transition-state theory on rev-vdW-DF2//r²SCAN+rVV10 gives tetraisopropoxohafnium adsorbed on a full inhibitor layer of butanethiol (bound by BuSH → C4H9S* + ½ H2; 6.1 per nm²), less one molecule per cell, on bare copper(111) (in-plane cell area 1.48 nm²) (remark: not checked against measurements; with estimated vibrations) a log10(k_des/s⁻¹) for molecular desorption at 150 °C of 12.1.
transition-state theory on r²SCAN+rVV10 gives (cyclopentadienyl)tris(dimethylamido)hafnium adsorbed on 2×1-reconstructed Si(100) with both atoms of each dimer terminated by one H apiece (in-plane cell area 1.18 nm²) (remark: not checked against measurements) a log10(k_des/s⁻¹) for molecular desorption at 150 °C of 12.3.
transition-state theory on r²SCAN+rVV10 predicts that dicarbonyl(cyclopentadienyl)(ethyl)ruthenium adsorbed on a full inhibitor layer of acetic acid (bound by AcOH + OH* → C2H3O2* + H2O; 0.7 per nm²) on model SiOCH: methylated a-SiO2, 2.8 Si-CH3 nm⁻², 1.4 OH nm⁻² (in-plane cell area 1.45 nm²) (remark: not checked against measurements; one patch of a glass that a learned potential made; the slab may have a lower form; with estimated vibrations) has a log10(k_des/s⁻¹) for molecular desorption at 150 °C of 12.2.
transition-state theory on r²SCAN+rVV10 gives bis(ethylcyclopentadienyl)ruthenium adsorbed on a full inhibitor layer of 1-hexyne (bound by BuCCH → C6H9* + ½ H2; 6.3 per nm²) on bare ruthenium(0001) (in-plane cell area 1.57 nm²) (remark: not checked against measurements; with estimated vibrations) a log10(k_des/s⁻¹) for molecular desorption at 150 °C of 12.5.
transition-state theory on HSE06-D3(BJ)//r²SCAN+rVV10 gives tricarbonyl(trimethylenemethane)ruthenium adsorbed on a full inhibitor layer of trimethoxy(propyl)silane (bound by Si(nPr)(OMe)3 + H* → SiC5H13O2* + CH4O; 2.3 per nm²) on hydroxylated monoclinic ZrO2(-111), with 4.5 bridging OH per nm² (1.33 nm² cell) (remark: not checked against measurements; with estimated vibrations) a log10(k_des/s⁻¹) for molecular desorption at 150 °C of 11.9 and a log10(k_des/s⁻¹) for molecular desorption at 250 °C of 13.0.
transition-state theory on HSE06-D3(BJ)//r²SCAN+rVV10 gives tetrakis(dimethylamido)hafnium adsorbed on a full inhibitor layer of 1,2,4-triazole (bound by triazole + NH2* → C2H2N3* + NH3; 3.4 per nm²) on amorphous Si3N4 with 4.3×10¹⁴ cm⁻² NH2 and 4.3×10¹⁴ cm⁻² NH (in-plane cell area 1.16 nm²) (remark: not checked against measurements; one patch of a glass that a learned potential made; the slab has a lower form; with estimated vibrations) a log10(k_des/s⁻¹) for molecular desorption at 150 °C of 11.0.
transition-state theory on ωB97M-V//r²SCAN+rVV10 predicts that BCl3 adsorbed on Si0.5Ge0.5(100)-(2×1) with the dangling bond of each dimer atom saturated by one H (in-plane cell area 1.22 nm²) (remark: not checked against measurements; one random arrangement of the alloy) has a log10(k_des/s⁻¹) for molecular desorption at 150 °C of 12.4 and a log10(k_des/s⁻¹) for molecular desorption at 250 °C of 13.0.
transition-state theory on rev-vdW-DF2//r²SCAN+rVV10 gives (cyclopentadienyl)tris(dimethylamido)hafnium adsorbed on a full inhibitor layer of methanesulfonic acid (bound by MeSO3H → CH3SO3* + ½ H2; 6.1 per nm²), less one molecule per cell, on bare tungsten(110) (in-plane cell area 1.48 nm²) (remark: not checked against measurements; with estimated vibrations) a log10(k_des/s⁻¹) for molecular desorption at 150 °C of 12.0.
transition-state theory on rev-vdW-DF2//r²SCAN+rVV10 gives H2 adsorbed on a full inhibitor layer of HCOOH (bound by HCOOH + OH* → CHO2* + H2O; 4.5 per nm²) on a-Al2O3 slab with 7.2 surface OH per nm² (in-plane cell area 1.11 nm²) (remark: r2SCAN+rVV10 missed its lab check on layers' densities and losses; one patch of a glass that a learned potential made; the slab has a lower form) a log10(k_des/s⁻¹) for molecular desorption at 150 °C of 12.9, a log10(k_des/s⁻¹) for molecular desorption at 250 °C of 12.9, a log10(k_des/s⁻¹) for molecular desorption at 350 °C of 12.9 and a log10(k_des/s⁻¹) for molecular desorption at 450 °C of 12.9.
transition-state theory on r²SCAN+rVV10 predicts that tetrakis(dimethylamido)hafnium adsorbed on a full inhibitor layer of butanethiol (bound by BuSH + OH* → C4H9S* + H2O; 3.3 per nm²), less one molecule per cell, on a-HfO2 slab with 6.7 surface OH per nm² (in-plane cell area 1.19 nm²) (remark: not checked against measurements; one patch of a glass that a learned potential made; with estimated vibrations) has a log10(k_des/s⁻¹) for molecular desorption at 150 °C of 12.2.
transition-state theory on r²SCAN+rVV10 predicts that HfCl4 adsorbed on a full inhibitor layer of 3-hexyne (bound by hexyne + H* → C6H11*; 2.8 per nm²) on Cu2O(100) with 5.6 bridging OH per nm² (a model of copper's native oxide) (1.43 nm² cell) (remark: not checked against measurements; it binds more strongly between the inhibitors; with estimated vibrations) has a log10(k_des/s⁻¹) for molecular desorption at 150 °C of 0.0.
transition-state theory on optB88-vdW//r²SCAN+rVV10 predicts that dicarbonyl(methylcyclopentadienyl)(nitrosyl)molybdenum adsorbed on a full inhibitor layer of butanethiol (bound by BuSH → C4H9S* + ½ H2; 5.9 per nm²) on bare molybdenum(110) (in-plane cell area 1.54 nm²) (remark: not checked against measurements; with estimated vibrations) has a log10(k_des/s⁻¹) for molecular desorption at 150 °C of 12.2.
transition-state theory on r²SCAN+rVV10 predicts that tetrakis(dimethylamido)hafnium adsorbed on a full inhibitor layer of trimethoxy(propyl)silane (bound by Si(nPr)(OMe)3 → SiC5H13O2* + CH3O*; 1.7 per nm²) on clean TiN (100) facet (in-plane cell area 1.78 nm²) (remark: not checked against measurements; its electronic state is in doubt; with estimated vibrations) has a log10(k_des/s⁻¹) for molecular desorption at 150 °C of 11.9.
transition-state theory on rev-vdW-DF2//r²SCAN+rVV10 gives tetrakis(dimethylamido)hafnium adsorbed on a full inhibitor layer of acetic acid (bound by AcOH + OH* → C2H3O2* + H2O; 3.9 per nm²), less one molecule per cell, on a-Ta2O5 slab with 4.7 surface OH per nm² (in-plane cell area 1.27 nm²) (remark: not checked against measurements; one patch of a glass that a learned potential made; the slab has a lower form; with estimated vibrations) a log10(k_des/s⁻¹) for molecular desorption at 150 °C of 12.3.